CoScO₃ [P4mm] (at 3 GPa) was studied in DFT-PBEsol, where its net spin moment equals 0.36 Bohr magnetons per atom.
Within PET-OMAD-S (machine-learned potential), Ga₂In₃BN₆ [P3m1] is found to have an average volume per atom of 12.5 A^3/atom.
Within SevenNet-0 (machine-learned potential), K2Ba3Sr3 [R3m] (remark: without LO-TO splitting) is found to have a maximum zone-center phonon frequency (no LO-TO splitting) of 98 cm⁻¹.
Within MACE-MPA-0 (machine-learned potential), NbMo2 [P-3m1] (remark: without LO-TO splitting) is found to have a maximum zone-center phonon frequency (no LO-TO splitting) of 231 cm⁻¹.
SnCSi6 [R3m] was studied in PET-MAD-S 1.6 (machine-learned potential), where its bulk modulus K equals 96 GPa.
W₂NbTaS₈ [P-6m2] was studied in GFN1-xTB (tight binding), where its average volume per atom equals 16.9 A^3/atom.
Within EAM (force field), Al₂Ni [P2₁/m] (+3.38% shear strain between [100] and [010]) is found to have an elastic strain energy of 2.909 meV per atom and a σ_shear of 2.051 GPa.
Within DFT-PBEsol, Ni₂Pt₂GeSi₃ [Pm] (+1% uniaxial strain along [010]) is found to have a longest Ge bond length in the first coordination shell of 2.828 Å and a mean strain normal to the load axis of -0.374 %.
PbGeSeTe [P4/mmm] was studied in DFT-PBEsol, where its bulk modulus K equals 50 GPa.
Within PBE+D3, barium indate [Ima2] is found to have a heat of formation of -2.10 eV atom⁻¹.
Sn₂AlAgLa₄ [C2/m] was studied in revPBE, where its average volume per atom equals 29.4 A^3/atom.
Pt₃ReSSe₇ [P3m1] was studied in GFN1-xTB (tight binding) (remark: without LO-TO splitting), where its maximum zone-center phonon frequency (no LO-TO splitting) equals 208 cm⁻¹.